Ca2HfVN4 (P2/m), on the lattice of Ca2HfTaN4 by DFT-HSE06 (remark: doubtful: the cells may be in different spin or electronic states, so their differences needn't come from the stated change) → theoretical bandgap 0.70 eV
AuCu2PSe4 (#121) by DFT-r2SCAN (remark: doubtful: the gap is so narrow that the bands may be crossed or inverted) → theoretical bandgap 0.08 eV